First-principles data

r2SCAN meta-GGA predicts that the (1 0 0) facet of RbNaSe (P4/nmm) (slab thickness = 7.2 Å) has a CBM depth below vacuum of 1.90 eV.
GAM gives the (11-20) facet of TlO3Cl (R3m) (slab thickness = 11.9 Å) a CBM depth below vacuum of 2.32 eV.
MS1 predicts that the (110) surface of CaMoO4 (I41/amd) (5.2 Å film) has a CBM depth below vacuum of 3.29 eV.
r2SCAN meta-GGA predicts that the (11-20) facet of CsSrBr3 (R3c) (slab thickness = 16.7 Å) has a CBM depth below vacuum of 1.98 eV.
r2SCAN meta-GGA predicts that the (0 1 0) facet of Mg2C3 (C2/m) (slab thickness = 14.0 Å) has a CBM depth below vacuum of 2.18 eV.
mBEEF gives the (010) surface of Sn3Ge2Si (Cm) (8.6 Å film, hydrogen-capped) a CBM depth below vacuum of 3.75 eV.
HSE06 hybrid DFT predicts that the (11-20) facet of Ga2AlB2As5 (R3m) (slab thickness = 7.5 Å) has a CBM depth below vacuum of 4.05 eV.
DFT-LDA predicts that the (0 1 0) facet of Si3Ge2Sn (Cm) (H-terminated 8.0 Å slab) has a CBM depth below vacuum of 3.45 eV.
HSE12 gives the (11-20) facet of CdZn2STe2 (P3m1) (slab thickness = 6.4 Å) a CBM depth below vacuum of 3.29 eV.
HSE12 gives a 2D slab of Hf2Zr2S7Se (Cm) (1-layer slab) (remark: doubtful: the k-mesh, or the interpolation on it, may be too coarse) a CBM depth below vacuum of 4.86 eV.
HSE06 hybrid DFT predicts that the (1 0 0) facet of TiGeO4 (I-4m2) (slab thickness = 5.6 Å) has a CBM depth below vacuum of 3.80 eV.
DFT-LDA gives the (1 0 0) facet of β-AgAlO2 (slab thickness = 10.7 Å) a CBM depth below vacuum of 4.99 eV.
r2SCAN meta-GGA gives the (1 0 0) facet of BaSnNb2O8 (C2/m) (slab thickness = 13.5 Å) a CBM depth below vacuum of 4.22 eV.
WC predicts that the (11-20) facet of Y2SSeH2 (P-3m1) (slab thickness = 5.6 Å) has a CBM depth below vacuum of 3.14 eV.
HSE03 predicts that the (010) surface of AgCd2GaSe4 (Cm) (10.4 Å film) has a CBM depth below vacuum of 4.22 eV.
DFT (PBEsol) gives the (1 1 0) facet of Bi2SeO6 (Ccce) (slab thickness = 10.7 Å) a CBM depth below vacuum of 4.01 eV.
DFT (PBEsol) gives the (11-20) facet of HfZr2SiC4 (P3m1) (slab thickness = 5.2 Å) a CBM depth below vacuum of 3.02 eV.
r2SCAN meta-GGA gives the (1 1 0) facet of Ti2FeCoSb2 (I-42d) (slab thickness = 8.3 Å) (remark: doubtful) a CBM depth below vacuum of 4.04 eV.
r2SCAN+rVV10 gives the (11-20) facet of CsAuF6 (R-3m) (slab thickness = 12.1 Å) a CBM depth below vacuum of 6.34 eV.
rVV10+SOC predicts that the (001) surface of K2TlCl3 (Immm) (20.0 Å film) has a CBM depth below vacuum of 1.83 eV.
DFT (PBEsol) gives the (001) surface of CoTeO3 (Pnma) (10.5 Å film) (remark: not the ground state) a CBM depth below vacuum of 4.50 eV.
r2SCAN+D3(BJ) predicts that a 2D slab of Zr3TiS8 (R-3m) (2L) has a CBM depth below vacuum of 5.69 eV.
r2SCAN meta-GGA predicts that the (0 1 0) facet of GaAl2Sb3 (Cc) (slab thickness = 19.5 Å) has a CBM depth below vacuum of 4.06 eV.
mBEEF gives the (1 0 0) facet of In3Al2AsSb4 (C2) (slab thickness = 19.8 Å) a CBM depth below vacuum of 4.08 eV.
DFT-LDA predicts that the (0 1 0) facet of Cs2BaCd2O4 (C2/m) (slab thickness = 5.9 Å) has a CBM depth below vacuum of 1.87 eV.
HSE12 gives the (100) surface of InAl2Sb3 (C2) (20.0 Å film) a CBM depth below vacuum of 3.75 eV.
TASK gives a 2D slab of GeSbTe (Pnna) (2L) a CBM depth below vacuum of 3.44 eV.
TM gives a 2D slab of In3GaSe3S a CBM depth below vacuum of 4.29 eV.
r2SCAN+D3(BJ) gives the (1 0 0) facet of Ca2MoN3 (P-1) (slab thickness = 9.8 Å) a CBM depth below vacuum of 1.65 eV.
DFT (PBEsol) gives a sheet of TiSn2Pt2Se10 a CBM depth below vacuum of 5.38 eV.
HSE06 hybrid DFT predicts that S substituting for O in a sheet of NiO2 (1 in 24) (remark: doubtful) has a CBM depth below vacuum of 6.29 eV.
r2SCAN meta-GGA predicts that the (0 1 0) facet of WSi3C4 (Cm) (slab thickness = 6.2 Å) has a CBM depth below vacuum of 4.52 eV.